Calculated properties

Task: estimate the r2SCAN result for Ba5Ir2O12 in R-3m, No. 166.
Answer: magnetic moment per atom 0.00 Bohr magnetons per atom

Task: estimate the r2SCAN result for RaSiTeSe2 in Pnma, No. 62.
Answer: magnetic moment per atom 0.00 Bohr magnetons per atom

Task: estimate the r2SCAN result for NaBa2Sr2SiS4 in I-4, No. 82.
Answer: magnetic moment per atom 0.00 Bohr magnetons per atom

Task: estimate the r2SCAN+rVV10 result for RhTl in P4/mmm, No. 123.
Answer: magnetic moment per atom 0.00 Bohr magnetons per atom

Q: What does r2SCAN give for RuRhGe3 in P-4c2, No. 116?
A: The magnetic moment per atom is 0.00 Bohr magnetons per atom.

Task: estimate the r2SCAN+rVV10 result for K4Au2Se in I4/mmm, No. 139.
Answer: magnetic moment per atom 0.00 Bohr magnetons per atom

Task: estimate the r2SCAN result for CsHf8N11 in P-3m1, No. 164.
Answer: magnetic moment per atom 0.00 Bohr magnetons per atom

Q: What does r2SCAN give for Ti2MoFe in Fm-3m (remark: the magnetic order is undecided)?
A: The magnetic moment per atom is 0.31 Bohr magnetons per atom.

Q: What does r2SCAN+rVV10 give for Ba2SrAs4 in Fdd2, No. 43?
A: The magnetic moment per atom is 0.00 Bohr magnetons per atom.

Q: What does r2SCAN give for Sc4Hf3O12 in P-1, No. 2?
A: The magnetic moment per atom is 0.00 Bohr magnetons per atom.

Q: What does r2SCAN give for Al3BO6 in P21/m, No. 11?
A: The magnetic moment per atom is 0.00 Bohr magnetons per atom.

Q: What does r2SCAN give for Ru4Ta3O14 in P42/mnm, No. 136?
A: The magnetic moment per atom is 0.00 Bohr magnetons per atom.

Q: What does r2SCAN+rVV10 give for LiCuF6 in R-3, No. 148?
A: The magnetic moment per atom is 0.00 Bohr magnetons per atom.

Task: estimate the r2SCAN result for Co2NiSi in Cmcm, No. 63.
Answer: magnetic moment per atom 0.00 Bohr magnetons per atom

Task: estimate the r2SCAN result for Ti6C5H in C2/m, No. 12.
Answer: magnetic moment per atom 0.00 Bohr magnetons per atom

Q: What does r2SCAN give for Sc2ZrMoN4 in P-1, No. 2?
A: The magnetic moment per atom is 0.00 Bohr magnetons per atom.

Q: What does r2SCANh give for Ag2Al2TeS3 in C2, No. 5?
A: The magnetic moment per atom is 0.00 Bohr magnetons per atom.

Task: estimate the r2SCAN+rVV10 result for TaIr2AlSb2 in I-42d, No. 122.
Answer: magnetic moment per atom 0.00 Bohr magnetons per atom

Q: What does r2SCAN give for Ta3WOs5Ir3Zn4 in R3m, No. 160?
A: The magnetic moment per atom is 0.00 Bohr magnetons per atom.

Task: estimate the r2SCAN result for Nb5C2 in C2/c, No. 15.
Answer: magnetic moment per atom 0.00 Bohr magnetons per atom

Q: What does r2SCAN+rVV10 give for Mg3GaN in Pm-3m, No. 221?
A: The magnetic moment per atom is 0.00 Bohr magnetons per atom.

Task: estimate the r2SCAN result for RbTeOF5 in P1.
Answer: magnetic moment per atom 0.00 Bohr magnetons per atom

Q: What does r2SCAN give for SrRhAl4 in Cmcm?
A: The magnetic moment per atom is 0.00 Bohr magnetons per atom.

Q: What does r2SCAN+rVV10 give for ZnBr2 in R-3m?
A: The magnetic moment per atom is 0.00 Bohr magnetons per atom.